Q: What does r2SCAN+SOC give for CoSn2 (I4/mcm)?
A: The calculated band gap is 0.00 eV.

Task: estimate the DD-RSH-CAM result for RbKAuAs (Ama2) (at 6 GPa).
Answer: calculated smallest direct gap 1.859 eV

Q: What does M06-2X give for PdSe2Br6 (P-1) (P = 3 GPa)?
A: The calculated smallest direct gap is 4.664 eV.

Q: What does DFT (r2SCAN) give for BaMgZn2 (Amm2)?
A: The lattice constant a is 4.339 Å, the lattice constant b is 4.073 Å, the lattice constant c is 12.54 Å, the density is 4.381 g/cm³ and the mean distance to the nearest neighbour is 2.788 Å.

Q: What does r2SCAN+SOC give for AuCu2SbS4 (I-42m) (under uniaxial strain of -2% in the [001] direction)?
A: The density of states within about 0.2 eV of the Fermi level is 0.085 states/eV per atom.

Q: What does hybrid DFT (HSE06) give for Al3As2Sb (I-4m2) ((110) in-plane biaxial strain of +2.25%)?
A: The calculated smallest direct gap is 1.682 eV.

Q: What does DFT (r2SCAN) give for Mo3PtSe8 (R-3)?
A: The lowest optical phonon at the zone centre (negative if imaginary) is 95.34 cm⁻¹.

Q: What does DFT (r2SCAN) give for Li2GeSe3 (Imm2) (-1% biaxial strain in the (001) plane)?
A: The volume is 23.4 Å³/atom.

Task: estimate the DFT (PBEsol) result for HfAlC2 (P4/mmm) (+2.4% uniaxial strain along [001], other dimensions held).
Answer: density of states within about 0.2 eV of the Fermi level 0.600 states/eV per atom, mean Fermi velocity 4.365 10⁵ m/s, energy relative to the unstrained cell 6.419 meV/atom and uniaxial stress, positive in tension 7.748 GPa

Q: What does hybrid DFT (HSE06) give for NiAuIn (Imma) (+1% uniaxial strain along [010])?
A: The lowest optical phonon at the zone centre (negative if imaginary) is 28.73 cm⁻¹.

Task: estimate the DFT (PBEsol) result for RbAg2YCl6 (R-3).
Answer: static dielectric constant 7.4

Task: estimate the HSE12 result for C15 NbCo2 (Fd-3m).
Answer: calculated band gap 0.00 eV
In the lab, it shows a band gap of 0 eV (MgCu2 type, a metal, no gap).

Task: estimate the PET-MAD-S 1.6 (machine-learned potential) result for zinc-blende SiGe (F-43m) ((110) in-plane biaxial strain of +1.2%).
Answer: lowest optical phonon at the zone centre (negative if imaginary) 400.2 cm⁻¹, mean lattice thermal conductivity at 300 K 131.7 W/(m K) and mean lattice thermal conductivity at 300 K with a single isotope of each element 190.7 W/(m K)

Task: estimate the revTPSS result for PdPtSi (F-43m).
Answer: formation energy -0.67 eV/atom

Task: estimate the hybrid DFT (HSE06) result for Sr5Te4Se (C2/m).
Answer: calculated band gap 2.39 eV

Q: What does DFT (PBEsol) give for Pb3SiO6 (R-3) (remark: without LO-TO splitting)?
A: The highest zone-center phonon frequency is 670 cm-1.

Q: What does r2SCAN0+SOC give for CsRbK4Te2H2 (I4/mmm) (remark: doubtful: it includes the strain energy of another functional's geometry)?
A: The energy of mixing from RbK2TeH and CsK2TeH in the P4/mmm structure is 0.082 meV/atom.

Q: What does hybrid DFT (HSE06) give for C54-TiSi2 ((001) in-plane biaxial strain of -2.4%)?
A: The calculated band gap is 0.00 eV.
In the lab, unstrained TiSi2 (face-centred orthorhombic, Fddd) shows a band gap of 0 eV (a metal, no gap).

Task: estimate the SevenNet-l3i5 (machine-learned potential) result for Sr2Bi2O2Te3 (C2/m).
Answer: shear modulus (Hill average) 13.36 GPa, Young's modulus (Hill average) 34.06 GPa, Poisson's ratio (Hill average) 0.275, longitudinal speed of sound in a polycrystal 2.579 km/s, transverse speed of sound in a polycrystal 1.437 km/s and elastic Debye temperature 155.5 K

Q: What does DFT (r2SCAN) give for Rb2PdF5 (P4/mmm) ((100) in-plane biaxial strain of +1.2%)?
A: The density of states within about 0.2 eV of the Fermi level is 0.071 states/eV per atom, the energy relative to the unstrained cell is 1.421 meV/atom and the mean in-plane stress, positive in tension is 0.955 GPa.

Q: What does MACE-MPA-0 (machine-learned potential) give for Ag3AsO4 (P-43n)?
A: The formation energy is -0.75 eV/atom.
When Ag3AsO4 (P-43n) is measured, the formation enthalpy is -634.6 kJ/mol, or -0.82215 eV/atom.

Q: What does DFT (r2SCAN) give for BaNiBiO6 (P312)?
A: The density of states within about 0.2 eV of the Fermi level is 0.832 states/eV per atom, the spin polarisation near the Fermi level is -97.18 % and the largest spin moment on one atom is 0.162 μB.

Task: estimate the r2SCAN+D4 result for ZnCdO2 (P4/mmm) (under uniaxial strain of +2.4% in the [001] direction).
Answer: volume 11.7 Å³/atom

Q: What does DFT (r2SCAN) give for Nb3Ru (Fm-3m) (P = 5 GPa)?
A: The calculated band gap is 0.00 eV.

Q: What does r2SCAN+D3(BJ) give for BaMg2O3 (Immm) (P = 4 GPa)?
A: The calculated smallest direct gap is 4.128 eV.

Q: What does SCAN give for Sc4SbS4 (I4/m)?
A: The formation energy is -1.89 eV/atom.

Task: estimate the r2SCAN+SOC result for Zr2HfIn3 (P4/mmm).
Answer: formation energy -0.38 eV/atom

Task: estimate the DFT (PBEsol) result for Au6Pd (P4/mmm).
Answer: elastic constant C33 185.9 GPa, elastic constant C44 52.93 GPa, Poisson's ratio (Hill average) 0.392, longitudinal speed of sound in a polycrystal 3.449 km/s, transverse speed of sound in a polycrystal 1.455 km/s and elastic Debye temperature 187.2 K

Q: What does DFT (r2SCAN) give for Ga2TeSe (P4mm)?
A: The volume is 23.9 Å³/atom.

Q: What does r2SCAN+D3(BJ) give for Hf4PtS6Se4 (P3m1)?
A: The mean electron effective mass is 0.60 m_e.

Q: What does PET-OMat-S (machine-learned potential) give for Sc2InYN4 (Cm)?
A: The formation energy is -1.33 eV/atom.

Q: What does rVV10 give for CrIrTe (Cmcm) (+3.6% shear deformation between [010] and [001])?
A: The lowest optical phonon at the zone centre (negative if imaginary) is 71.90 cm⁻¹.